Relaxed structures from a DFT study of Na on Zn's site at the Se core of the 30° Shockley partial in ZnSe (F-43m)

They can include metastable forms and reference structures, such as a clean host or a free molecule. Learned potentials proposed many of the starting structures, and made any amorphous part.

The defect in the dipole's cell (NaSe288Zn287, charge +3), relaxed in r2SCAN:
576
Lattice="21.4935 -19.6491 0.9503 20.2659 19.6491 -1.1305 0 0 16.0278" pbc="T T T"
Zn 27.236 10.244 -0.508
Se 27.242 12.688 -0.466
Se 15.697 6.124 -0.393
Zn 18.015 6.943 -0.351
Zn 24.958 6.976 -0.407
Se 17.997 9.393 -0.379
Se 24.938 9.42 -0.423
Zn 13.333 10.189 -0.445
Zn 20.309 10.215 -0.372
Se 13.365 12.66 -0.438
Zn 15.694 13.463 -0.361
Zn 22.634 13.493 -0.369
Zn 22.734 3.697 -0.268
Se 22.665 6.141 -0.349
Se 20.326 12.668 -0.345
Se 22.684 15.948 -0.288
Zn 18.081 16.76 -0.259
Se 18.357 -0.419 -0.055
Se 25.243 -0.414 -0.071
Zn 20.646 0.421 -0.078
Zn 27.491 0.467 -0.095
Zn 18.504 -2.869 0.093
Zn 25.433 -2.871 0.117
Se 16.208 -3.716 0.182
Se 30.208 -3.614 0.226
Zn 11.647 -3.146 0.248
Zn 30.19 -6.115 0.316
Se 13.953 -7.022 0.39
Zn 9.3 -6.239 0.539
Se 9.338 -3.794 0.578
Zn 32.562 -2.912 0.575
Zn 9.76 0.432 0.552
Se 37.243 -3.722 0.666
Zn 4.726 -2.897 0.803
Se 39.703 -0.429 0.819
Se 4.808 -0.428 0.911
Se 32.773 -0.417 0.863
Zn 37.418 0.412 0.864
Zn 2.497 0.443 0.961
Se 9.96 2.751 1.031
Se 37.575 2.86 1.063
Zn 5.005 3.74 1.143
Zn 33.082 3.784 1.207
Se 33.068 6.202 1.28
Zn 30.744 0.669 1.406
Zn 7.522 6.963 1.398
Se 30.752 3.035 1.455
Zn 12.208 3.617 1.464
Se 12.169 6.083 1.51
Zn 28.411 7.021 1.463
Se 28.409 9.451 1.48
Se 26.129 6.163 1.591
Zn 14.488 6.91 1.598
Se 14.505 9.376 1.565
Se 21.482 9.412 1.628
Zn 16.824 10.193 1.622
Zn 23.788 10.251 1.587
Se 16.852 12.655 1.642
Se 23.819 12.708 1.619
Zn 26.127 13.561 1.552
Se 16.951 2.855 1.709
Se 23.896 2.864 1.744
Zn 19.263 3.682 1.739
Zn 26.161 3.726 1.663
Se 19.19 6.13 1.659
Zn 21.496 6.96 1.652
Zn 19.169 13.479 1.663
Se 19.224 15.937 1.737
Zn 21.537 16.78 1.725
Se 14.836 -0.45 1.919
Se 21.786 -0.415 1.942
Se 28.705 -0.402 1.934
Zn 17.155 0.421 1.905
Zn 24.07 0.422 1.919
Se 24.176 -16.759 2.068
Zn 19.625 -15.942 2.134
Se 19.645 -3.684 2.109
Se 26.639 -3.658 2.141
Zn 21.95 -2.865 2.085
Se 19.699 -13.493 2.21
Se 26.654 -13.465 2.195
Zn 22.019 -12.665 2.183
Se 22.043 -10.209 2.208
Zn 24.363 -9.393 2.216
Se 24.355 -6.93 2.184
Zn 19.709 -6.138 2.187
Zn 26.675 -6.13 2.227
Zn 15.02 -2.911 2.158
Zn 28.965 -2.888 2.188
Zn 15.128 -12.667 2.306
Se 29.011 -10.208 2.283
Zn 17.427 -9.407 2.262
Se 17.399 -6.957 2.253
Se 31.361 -6.936 2.337
Se 12.725 -3.738 2.339
Se 15.117 -10.231 2.361
Zn 31.338 -9.421 2.389
Zn 12.763 -6.199 2.372
Zn 10.464 -9.425 2.494
Se 10.451 -6.985 2.548
Zn 33.698 -6.174 2.51
Se 33.744 -3.695 2.58
Zn 8.374 -2.913 2.658
Zn 36.097 -2.904 2.672
Se 5.981 -3.614 2.76
Se 9.201 -0.522 2.774
Zn 40.855 0.423 2.835
Se 36.244 -0.437 2.854
Zn 33.997 0.458 2.887
Se 1.393 -0.41 2.98
Zn 5.395 0.612 2.981
Se 6.057 2.84 3.129
Zn 36.473 3.709 3.081
Se 34.15 2.885 3.189
Zn 31.911 7.01 3.299
Na 8.728 3.324 3.39
Se 8.671 6.131 3.363
Zn 29.553 3.825 3.473
Se 29.588 6.236 3.454
Zn 10.948 6.935 3.49
Se 11.025 9.412 3.452
Zn 27.228 10.234 3.494
Se 27.22 12.674 3.544
Se 13.392 2.87 3.591
Se 15.688 6.115 3.613
Zn 24.951 6.97 3.597
Se 17.996 9.387 3.627
Se 24.931 9.412 3.584
Zn 13.344 10.205 3.56
Zn 20.309 10.211 3.633
Se 13.371 12.673 3.569
Zn 15.699 13.471 3.646
Zn 22.637 13.491 3.629
Se 27.33 2.894 3.672
Zn 15.737 3.667 3.683
Zn 22.722 3.689 3.737
Se 22.658 6.134 3.657
Zn 18.007 6.933 3.655
Se 20.328 12.665 3.658
Se 22.693 15.944 3.703
Zn 13.688 0.497 3.83
Se 20.429 2.856 3.756
Zn 18.084 16.762 3.75
Se 18.285 -0.417 3.928
Se 25.241 -0.415 3.939
Zn 20.59 0.413 3.916
Zn 27.49 0.469 3.914
Se 20.753 -16.776 4.128
Zn 23.076 -15.939 4.109
Se 23.122 -3.675 4.102
Zn 18.466 -2.865 4.092
Zn 25.433 -2.871 4.126
Se 11.242 -0.642 4.074
Se 23.17 -13.486 4.179
Zn 18.565 -12.669 4.224
Zn 25.497 -12.661 4.199
Se 25.53 -10.197 4.22
Zn 20.888 -9.401 4.214
Se 20.868 -6.944 4.192
Se 27.865 -6.916 4.241
Zn 23.182 -6.134 4.182
Se 16.162 -3.69 4.172
Se 30.21 -3.615 4.234
Se 16.249 -13.497 4.299
Se 18.572 -10.218 4.26
Zn 27.859 -9.392 4.28
Zn 16.228 -6.147 4.251
Zn 30.193 -6.116 4.323
Zn 13.947 -9.414 4.362
Se 13.921 -6.968 4.375
Zn 11.527 -3.087 4.397
Se 11.63 -10.208 4.484
Zn 9.27 -6.24 4.58
Zn 32.563 -2.913 4.581
Se 9.246 -3.804 4.718
Se 37.246 -3.716 4.673
Zn 4.743 -2.902 4.778
Se 39.704 -0.428 4.83
Se 32.774 -0.417 4.868
Zn 37.419 0.409 4.872
Se 4.801 -0.448 5.014
Zn 2.504 0.437 5.022
Se 37.579 2.856 5.07
Zn 5.035 3.727 5.158
Zn 33.082 3.791 5.212
Se 33.067 6.209 5.285
Zn 7.52 6.98 5.296
Zn 30.746 0.672 5.41
Se 30.753 3.038 5.46
Se 12.196 6.122 5.514
Zn 28.406 7.021 5.471
Se 28.403 9.451 5.487
Se 26.125 6.16 5.597
Zn 14.509 6.934 5.606
Se 14.514 9.394 5.573
Se 21.467 9.396 5.637
Zn 16.833 10.202 5.628
Zn 23.771 10.224 5.597
Se 16.857 12.662 5.648
Se 23.778 12.673 5.63
Zn 26.082 13.489 5.571
Se 10.095 2.701 5.65
Se 16.93 2.854 5.714
Se 23.888 2.86 5.749
Zn 12.289 3.669 5.666
Zn 19.245 3.672 5.742
Zn 26.155 3.723 5.669
Se 19.18 6.121 5.667
Zn 21.487 6.946 5.66
Zn 19.175 13.482 5.668
Se 19.233 15.938 5.742
Zn 21.552 16.776 5.727
Se 14.724 -0.42 5.897
Se 21.757 -0.416 5.933
Se 28.709 -0.401 5.938
Zn 17.067 0.412 5.884
Zn 24.047 0.418 5.919
Se 24.197 -16.765 6.125
Zn 19.628 -15.945 6.142
Se 19.622 -3.677 6.105
Se 26.642 -3.66 6.147
Zn 21.931 -2.865 6.086
Zn 10.329 0.373 6.126
Se 19.704 -13.496 6.216
Se 26.656 -13.471 6.2
Zn 22.023 -12.669 6.186
Se 22.047 -10.213 6.212
Zn 24.367 -9.396 6.218
Se 24.36 -6.934 6.189
Zn 19.699 -6.132 6.188
Zn 26.678 -6.132 6.232
Zn 14.985 -2.871 6.154
Zn 28.968 -2.888 6.195
Zn 15.122 -12.644 6.309
Se 29.011 -10.198 6.301
Zn 17.419 -9.395 6.264
Se 17.386 -6.944 6.251
Se 31.362 -6.935 6.347
Se 15.104 -10.203 6.358
Zn 31.341 -9.42 6.387
Zn 12.756 -6.196 6.394
Se 12.72 -3.748 6.384
Zn 10.458 -9.427 6.505
Zn 33.699 -6.173 6.518
Se 10.449 -6.991 6.565
Se 33.745 -3.694 6.588
Zn 36.097 -2.903 6.681
Se 5.837 -3.712 6.789
Zn 8.121 -2.868 6.751
Se 36.242 -0.437 6.862
Zn 40.852 0.421 6.85
Zn 33.996 0.457 6.892
Se 1.384 -0.417 7.01
Se 8.185 -0.443 6.974
Zn 5.977 0.54 6.968
Zn 36.473 3.707 7.083
Se 6.282 2.948 7.152
Se 34.149 2.884 7.193
Zn 8.692 3.7 7.347
Zn 31.912 7.011 7.306
Se 8.66 6.153 7.35
Zn 29.553 3.826 7.477
Se 29.589 6.237 7.459
Zn 10.999 6.919 7.498
Se 11.013 9.396 7.462
Zn 27.235 10.241 7.507
Se 15.703 6.135 7.627
Zn 24.951 6.969 7.606
Se 17.999 9.397 7.637
Se 24.936 9.413 7.593
Zn 13.337 10.195 7.568
Zn 20.31 10.216 7.643
Se 13.367 12.665 7.577
Se 27.236 12.681 7.558
Zn 22.634 13.5 7.643
Se 13.52 2.859 7.679
Se 27.331 2.894 7.674
Zn 15.815 3.694 7.734
Zn 22.717 3.686 7.743
Se 22.658 6.132 7.666
Zn 18.018 6.946 7.666
Se 20.326 12.67 7.669
Zn 15.696 13.465 7.653
Se 22.685 15.954 7.724
Se 20.421 2.855 7.761
Zn 18.084 16.759 7.754
Se 18.246 -0.412 7.91
Se 25.241 -0.416 7.931
Zn 20.561 0.41 7.908
Zn 27.489 0.469 7.913
Zn 13.723 0.45 7.983
Se 20.749 -16.777 8.143
Zn 23.063 -15.93 8.128
Se 23.122 -3.677 8.095
Zn 18.447 -2.858 8.094
Zn 25.432 -2.872 8.127
Se 23.168 -13.479 8.189
Zn 18.566 -12.671 8.225
Zn 25.497 -12.661 8.197
Se 25.526 -10.198 8.228
Zn 20.89 -9.402 8.213
Se 20.869 -6.946 8.185
Zn 23.182 -6.135 8.182
Se 16.139 -3.673 8.17
Se 30.21 -3.615 8.243
Se 11.496 -0.472 8.152
Se 16.25 -13.5 8.291
Se 18.575 -10.221 8.253
Zn 27.849 -9.384 8.287
Se 27.863 -6.911 8.252
Zn 16.22 -6.131 8.251
Zn 30.192 -6.116 8.33
Zn 13.944 -9.398 8.373
Se 13.915 -6.949 8.398
Zn 11.534 -2.893 8.374
Se 11.632 -10.207 8.491
Zn 9.282 -6.192 8.582
Zn 32.563 -2.912 8.589
Se 9.278 -3.751 8.685
Se 37.246 -3.72 8.68
Zn 4.72 -2.838 8.804
Se 39.696 -0.43 8.839
Se 32.772 -0.417 8.874
Zn 37.414 0.411 8.881
Se 4.858 -0.381 8.956
Zn 2.56 0.449 9.009
Zn 9.372 0.439 9.029
Se 37.574 2.859 9.077
Zn 5.086 3.728 9.155
Zn 33.079 3.783 9.216
Se 33.068 6.2 9.288
Zn 7.488 6.978 9.334
Zn 30.741 0.669 9.412
Se 9.786 2.841 9.389
Se 30.749 3.035 9.465
Se 12.163 6.063 9.534
Zn 28.412 7.023 9.477
Se 28.412 9.453 9.495
Zn 12.156 3.587 9.565
Se 26.131 6.163 9.603
Zn 14.487 6.9 9.615
Se 14.497 9.367 9.582
Se 21.471 9.401 9.644
Zn 16.818 10.188 9.636
Zn 23.775 10.229 9.603
Se 23.784 12.68 9.637
Zn 26.085 13.511 9.57
Zn 26.162 3.726 9.673
Se 19.186 6.125 9.678
Zn 21.492 6.952 9.668
Se 16.848 12.65 9.657
Zn 19.166 13.477 9.676
Zn 21.536 16.783 9.734
Se 16.971 2.846 9.751
Se 23.897 2.863 9.75
Zn 19.275 3.679 9.766
Se 19.223 15.934 9.751
Se 21.777 -0.417 9.908
Se 28.702 -0.402 9.943
Zn 17.135 0.404 9.939
Zn 24.063 0.42 9.912
Se 14.825 -0.433 10.025
Se 24.243 -16.752 10.108
Se 19.636 -3.684 10.087
Zn 21.941 -2.865 10.082
Zn 19.623 -15.942 10.153
Se 19.699 -13.492 10.223
Se 26.648 -13.469 10.21
Zn 22.018 -12.661 10.193
Se 22.041 -10.206 10.219
Zn 24.36 -9.392 10.225
Se 17.399 -6.957 10.234
Se 24.354 -6.93 10.196
Zn 19.707 -6.138 10.183
Zn 26.673 -6.129 10.241
Se 26.637 -3.658 10.153
Zn 15.003 -2.879 10.19
Zn 28.964 -2.888 10.201
Zn 15.127 -12.667 10.305
Se 15.119 -10.232 10.34
Se 29.011 -10.205 10.3
Zn 17.428 -9.406 10.259
Zn 31.341 -9.422 10.397
Se 31.36 -6.939 10.355
Zn 12.745 -6.132 10.406
Se 12.689 -3.662 10.406
Zn 10.466 -9.416 10.509
Zn 33.698 -6.175 10.525
Se 10.454 -6.975 10.566
Se 33.744 -3.697 10.595
Zn 8.166 -2.908 10.713
Zn 36.097 -2.905 10.687
Se 5.853 -3.685 10.791
Zn 40.861 0.424 10.847
Se 36.238 -0.439 10.869
Zn 33.992 0.456 10.9
Se 8.301 -0.452 10.99
Se 1.395 -0.408 10.987
Zn 6.003 0.457 10.976
Zn 36.466 3.709 11.09
Se 6.229 2.898 11.177
Se 34.145 2.883 11.201
Zn 8.564 3.72 11.298
Zn 31.912 6.997 11.309
Se 8.638 6.165 11.363
Zn 29.552 3.821 11.485
Se 29.587 6.231 11.467
Zn 10.986 6.914 11.509
Se 11.008 9.388 11.469
Zn 27.237 10.239 11.509
Se 13.402 2.772 11.632
Se 15.675 6.092 11.634
Zn 24.96 6.974 11.611
Se 17.986 9.379 11.642
Se 24.938 9.416 11.598
Zn 13.334 10.189 11.575
Zn 20.3 10.208 11.648
Se 13.364 12.659 11.584
Se 27.233 12.68 11.557
Zn 22.629 13.496 11.647
Se 27.329 2.893 11.683
Zn 15.738 3.643 11.71
Se 22.668 6.139 11.671
Zn 17.997 6.924 11.671
Se 20.32 12.663 11.675
Zn 15.693 13.463 11.66
Se 22.678 15.951 11.725
Se 20.461 2.858 11.77
Zn 22.747 3.697 11.751
Zn 18.082 16.759 11.763
Se 18.375 -0.43 11.906
Se 25.236 -0.413 11.94
Zn 20.656 0.416 11.91
Zn 27.486 0.468 11.921
Se 20.765 -16.773 12.14
Zn 23.088 -15.928 12.112
Se 23.117 -3.672 12.103
Zn 18.498 -2.877 12.093
Zn 25.429 -2.869 12.134
Zn 13.806 0.413 12.092
Se 23.165 -13.476 12.192
Zn 18.562 -12.667 12.233
Zn 25.489 -12.652 12.21
Se 25.523 -10.193 12.234
Zn 20.884 -9.396 12.222
Se 20.864 -6.94 12.195
Zn 16.251 -6.177 12.248
Zn 23.178 -6.131 12.191
Se 16.205 -3.726 12.151
Se 30.208 -3.616 12.248
Se 16.246 -13.498 12.302
Se 18.569 -10.217 12.263
Zn 27.849 -9.389 12.294
Se 13.951 -7.018 12.34
Se 27.862 -6.915 12.256
Zn 30.19 -6.117 12.337
Zn 13.959 -9.455 12.35
Se 11.635 -10.224 12.488
Zn 11.587 -3.076 12.51
Zn 9.282 -6.215 12.587
Zn 32.562 -2.913 12.596
Se 9.278 -3.769 12.69
Se 37.243 -3.722 12.688
Zn 4.713 -2.846 12.809
Se 39.698 -0.429 12.836
Se 32.771 -0.418 12.884
Zn 37.414 0.411 12.884
Se 4.839 -0.388 12.962
Zn 2.543 0.45 12.992
Zn 9.297 0.478 13.017
Se 11.561 -0.614 13.139
Se 37.572 2.859 13.08
Zn 5.063 3.73 13.18
Zn 33.08 3.784 13.227
Se 9.772 2.857 13.259
Se 33.066 6.201 13.298
Zn 30.741 0.668 13.423
Zn 7.479 6.98 13.368
Se 30.75 3.034 13.474
Se 12.156 6.063 13.535
Zn 28.409 7.015 13.485
Se 28.403 9.444 13.503
Zn 12.162 3.595 13.563
Se 26.128 6.161 13.613
Zn 14.484 6.898 13.622
Se 14.496 9.364 13.587
Se 21.471 9.404 13.649
Zn 16.818 10.187 13.642
Zn 23.775 10.229 13.607
Se 23.781 12.678 13.642
Zn 26.084 13.494 13.573
Se 16.99 2.853 13.717
Zn 26.165 3.725 13.685
Se 19.191 6.134 13.68
Zn 21.498 6.957 13.672
Se 16.849 12.649 13.663
Zn 19.167 13.476 13.683
Zn 21.542 16.775 13.742
Se 23.901 2.864 13.767
Zn 19.291 3.693 13.752
Se 19.226 15.934 13.759
Se 21.788 -0.413 13.948
Zn 17.323 0.434 13.915
Zn 24.072 0.421 13.934
Se 15.079 -0.491 13.96
Se 28.701 -0.402 13.95
Se 24.227 -16.752 14.114
Zn 19.62 -15.94 14.144
Se 19.643 -3.684 14.115
Zn 21.948 -2.863 14.099
Se 19.697 -13.491 14.228
Se 26.64 -13.467 14.216
Zn 22.017 -12.658 14.2
Se 22.039 -10.204 14.226
Zn 24.359 -9.39 14.234
Se 24.352 -6.928 14.203
Zn 19.708 -6.138 14.201
Zn 26.672 -6.129 14.246
Se 26.636 -3.657 14.159
Zn 15.106 -2.948 14.176
Zn 28.963 -2.888 14.207
Zn 15.125 -12.662 14.319
Se 29.007 -10.204 14.309
Zn 17.424 -9.41 14.276
Se 17.398 -6.96 14.26
Se 15.11 -10.225 14.361
Zn 31.339 -9.423 14.409
Se 31.359 -6.94 14.36
Zn 12.81 -6.362 14.386
Se 12.871 -3.935 14.354
Zn 10.461 -9.457 14.509
Zn 33.696 -6.177 14.532
Se 10.466 -7.024 14.553
Se 33.743 -3.698 14.602
Zn 8.135 -2.906 14.696
Zn 36.095 -2.905 14.694
Se 5.84 -3.704 14.792
Zn 40.849 0.422 14.849
Se 36.243 -0.438 14.876
Zn 33.996 0.457 14.908
Se 8.166 -0.451 14.955
Se 1.384 -0.414 14.978
Zn 5.93 0.529 14.976
Zn 36.472 3.709 15.098
Se 6.236 2.933 15.186
Se 34.149 2.884 15.209
Zn 8.625 3.703 15.265
Zn 31.911 6.999 15.322
Se 8.641 6.152 15.376
Se 11.758 -0.693 15.549
Zn 29.555 3.82 15.495
Se 29.588 6.231 15.475
Zn 10.982 6.913 15.522
Se 11.008 9.389 15.475
Se 13.504 2.828 15.572
Se 27.333 2.892 15.693
Zn 15.808 3.683 15.691
Se 20.443 2.862 15.779
Zn 13.943 0.461 15.863
Se 20.739 -16.775 16.14
Zn 23.048 -15.923 16.103
Se 23.122 -3.673 16.118
Se 23.164 -13.474 16.198
Zn 18.564 -12.67 16.243
Zn 25.493 -12.653 16.227
Se 25.523 -10.192 16.24
Zn 20.886 -9.4 16.234
Se 20.866 -6.943 16.209
Zn 23.18 -6.132 16.202
Se 16.247 -13.498 16.313
Se 18.57 -10.219 16.276
Zn 27.85 -9.387 16.307
Se 27.861 -6.913 16.262
Zn 16.249 -6.171 16.275
Zn 13.961 -9.46 16.393
Se 11.632 -10.221 16.505
